DFT results

ωB97M-V//ωB97X-D3(BJ) run on the reactant complex of the gas-phase abstraction RhCl(PF3)2 + H → Rh(PF3)2 + HCl, doublet (remark: not checked against measurements) finished: 298 K enthalpy referenced to the isolated reactants = -179.7 kJ mol⁻¹
PW6B95-D3(BJ)//ωB97X-D3(BJ) run on product adduct in the gas-phase ligand-exchange reaction of VCl4 with Al(CH3)3 to give V(CH3)Cl3 and Al(CH3)2Cl, 2S+1 = 2 (remark: not checked against measurements) finished: 298 K enthalpy referenced to the isolated reactants = -116.4 kJ mol⁻¹
PW6B95-D3(BJ)//ωB97X-D3(BJ) run on ScBr3···SiH2Cl2 precursor complex on the gas-phase silylation pathway to Sc(SiHCl2)Br2 + HBr, singlet spin state (remark: not checked against measurements) finished: 298 K enthalpy referenced to the isolated reactants = -69.5 kJ mol⁻¹
ωB97M-V//ωB97X-D3(BJ) run on the reactant complex of the gas-phase ligand exchange RhCl(PF3)2 + AlH(CH3)2 → RhH(PF3)2 + Al(CH3)2Cl, singlet (remark: not checked against measurements) finished: 298 K enthalpy referenced to the isolated reactants = -164.4 kJ mol⁻¹
PBE0-D3(BJ)//ωB97X-D3(BJ) run on product adduct in the gas-phase ligand-exchange reaction of NbF5 with AlH(CH3)2 to give NbHF4 and Al(CH3)2F, singlet spin state (remark: not checked against measurements) finished: 298 K enthalpy referenced to the isolated reactants = -141.9 kJ mol⁻¹
PW6B95-D3(BJ)//ωB97X-D3(BJ) run on the product complex of the gas-phase ligand exchange Sn(N(CH3)2)4 + AlH3 → SnH(N(CH3)2)3 + AlH2(N(CH3)2), singlet (remark: not checked against measurements) finished: 298 K enthalpy referenced to the isolated reactants = -243.2 kJ mol⁻¹
PW6B95-D3(BJ)//ωB97X-D3(BJ) run on product complex of the gas-phase ligand exchange Pt(CH3)2(cod) + AlH3 → PtH(CH3)(cod) + AlH2(CH3), singlet; cod: 1,5-cyclooctadiene (remark: not checked against measurements) finished: 298 K enthalpy referenced to the isolated reactants = -142.2 kJ mol⁻¹
PW6B95-D3(BJ)//ωB97X-D3(BJ) run on the reactant complex of the gas-phase oxidative addition Ru(CH2CHCHCH2)(CO)2 + HI → RuH(CH2CHCHCH2)I(CO)2, singlet (remark: not checked against measurements) finished: 298 K enthalpy referenced to the isolated reactants = -60.3 kJ mol⁻¹
ωB97M-V//ωB97X-D3(BJ) run on SiCl3(CH2CH2CH3)···HOSiH2OSiH2OH reactant complex on the gas-phase pathway to SiCl2(CH2CH2CH3)(OSiH2OSiH2OH) + HCl, singlet; path: proton relay through the neighboring OH; second reactant: a molecular model of a pair of neighbouring silanols; surface modeled: silica (remark: not checked against measurements) finished: 298 K enthalpy referenced to the isolated reactants = -26.3 kJ mol⁻¹
ωB97M-V//ωB97X-D3(BJ) run on reactant complex of the gas-phase oxidative addition Rh(acac)(CO) + SiH2Cl2 → RhH(SiHCl2)(acac)(CO), singlet; acac: acetylacetonate (remark: not checked against measurements) finished: 298 K enthalpy referenced to the isolated reactants = -85.0 kJ mol⁻¹
PW6B95-D3(BJ)//ωB97X-D3(BJ) run on reactant-side complex (gas-phase protolysis, RhCl(PF3)2 + N2H4 → Rh(NH2NH)(PF3)2 + HCl), singlet spin state (remark: not checked against measurements) finished: 298 K enthalpy referenced to the isolated reactants = -150.3 kJ mol⁻¹
r²SCAN-D4//ωB97X-D3(BJ) run on complex formed between ZnCl2 and CH3 prior to the gas-phase abstraction yielding ZnCl and CH3Cl, 2S+1 = 2 (remark: not checked against measurements) finished: 298 K enthalpy referenced to the isolated reactants = -33.9 kJ mol⁻¹
r²SCAN-D4//ωB97X-D3(BJ) run on product adduct in the gas-phase ligand-exchange reaction of MoO2I2 with Al(CH3)3 to give MoO2(CH3)I and Al(CH3)2I, singlet spin state (remark: not checked against measurements) finished: 298 K enthalpy referenced to the isolated reactants = -111.9 kJ mol⁻¹
r²SCAN-D4//ωB97X-D3(BJ) run on product-side complex along the gas-phase abstraction path from WCl5 + CH3 to WCl4 + CH3Cl, triplet state (remark: not checked against measurements; strong spin-orbit coupling is left out) finished: 298 K enthalpy referenced to the isolated reactants = -102.5 kJ mol⁻¹
r²SCAN-D4//ωB97X-D3(BJ) run on intermediate in the gas-phase ligand-exchange reaction HfCl4 + BH3 → HfHCl3 + BH2Cl, singlet state, after bond formation but before bond cleavage (remark: not checked against measurements) finished: 298 K enthalpy referenced to the isolated reactants = -80.9 kJ mol⁻¹
r²SCAN-D4//ωB97X-D3(BJ) run on complex formed between RhCl3 and SiCl3 prior to the gas-phase abstraction yielding RhCl2 and SiCl4, 2S+1 = 2 (remark: not checked against measurements; a ground state's spin is unsure) finished: 298 K enthalpy referenced to the isolated reactants = -278.4 kJ mol⁻¹
PBE0-D3(BJ)//ωB97X-D3(BJ) run on product-complex minimum on the gas-phase potential energy surface for the protolysis WOF4 + HCl → WOClF3 + HF, singlet spin state (remark: not checked against measurements) finished: 298 K enthalpy referenced to the isolated reactants = -9.0 kJ mol⁻¹
PW6B95-D3(BJ)//ωB97X-D3(BJ) run on the product complex of the gas-phase abstraction MoBr4 + H → MoBr3 + HBr, quartet (remark: not checked against measurements) finished: 298 K enthalpy referenced to the isolated reactants = -91.7 kJ mol⁻¹
PBE0-D3(BJ)//ωB97X-D3(BJ) run on product adduct in the gas-phase ligand-exchange reaction of Ni(CH2CHCH2)2 with Si2H6 to give NiH(CH2CHCH2) and CH2CHCH2SiH2SiH3, singlet spin state (remark: not checked against measurements) finished: 298 K enthalpy referenced to the isolated reactants = -21.9 kJ mol⁻¹
r²SCAN-D4//ωB97X-D3(BJ) run on exit-channel complex of the gas-phase CH3CH2OH + Si(OCH3)(OSiH3)3 → CH3OH + Si(OSiH3)3(OCH2CH3) reaction, singlet; second reactant: a molecular model of a methoxy group; surface modeled: silica (remark: not checked against measurements) finished: 298 K enthalpy referenced to the isolated reactants = -32.0 kJ mol⁻¹
PW6B95-D3(BJ)//ωB97X-D3(BJ) run on an intermediate of the gas-phase ligand exchange Rh(CH2CHCH2)(CO)2 + BH3 → RhH(CO)2 + BH2CH2CHCH2, singlet, with both the old and the new bonds (remark: not checked against measurements) finished: 298 K enthalpy referenced to the isolated reactants = -81.4 kJ mol⁻¹
ωB97M-V//ωB97X-D3(BJ) run on the reactant complex of the gas-phase addition WOF4 + SiH2Cl2 → W(SiH2ClO)ClF4, singlet (remark: not checked against measurements) finished: 298 K enthalpy referenced to the isolated reactants = -29.1 kJ mol⁻¹
PBE0-D3(BJ)//ωB97X-D3(BJ) run on the reactant complex of the gas-phase reaction Ru(EtCp)2 + Si(OH)(NH2)3 → Ru(OSi(NH2)3)(EtCp) + EtCpH, singlet; second reactant: a molecular model of a silanol on nitride; surface modeled: silicon nitride; EtCpH: 1-ethylcyclopentadiene (remark: not checked against measurements) finished: 298 K enthalpy referenced to the isolated reactants = -35.2 kJ mol⁻¹
PW6B95-D3(BJ)//ωB97X-D3(BJ) run on intermediate of the gas-phase silylation Rh(C2H4)2(acac) + SiH4 → Rh(C2H4)2(SiH3) + Hacac, singlet, whose only reacting bonds are the old Rh-O and the new Rh-Si; Hacac: acetylacetone (enol), acac: acetylacetonate (remark: not checked against measurements) finished: 298 K enthalpy referenced to the isolated reactants = 11.5 kJ mol⁻¹